Calculated properties

Crystal; Symmetry; Method; Remark; Mixing energy relative to Sr₃In₄O₉ and Ca₃In₄O₉ in the R32 structure [meV atom⁻¹]
Sr₂CaIn₄O₉; R32; DFT (r2SCAN); doubtful: the cell and its end members may not have kept one structure; 11.50